| compound | symmetry | theory | magnetization M [Bohr magnetons per atom] |
|---|---|---|---|
| Ti2HgCaO6 | Ama2 | r²SCANh | 0.00 |
| Hf3ScNi3TlTe8 | Cm | r²SCAN | 0.00 |
| Hf3GaInN3SeBr | P-3 | r²SCAN+rVV10 | 0.00 |
| NiRaSe3 | P63/mmc | r²SCAN+rVV10 | 0.00 |
| Hf2Fe3Co | R-3m | r²SCAN | 1.19 |
| Zn2HgTe3 | Cc | HSE | 0.00 |
| ZrY2B6 | P6/mmm | r²SCAN | 0.00 |
| IrLi4H5 | I4/m | r²SCAN | 0.00 |
| In2SeS | R3m | HSEsol | 0.00 |
| Si3O6I | R-3m | r²SCAN+rVV10 | 0.00 |
| Al2NiCr | P4/mmm | r²SCAN | 0.00 |
| CaPbTi2O6 | Pmn21 | r²SCANh | 0.00 |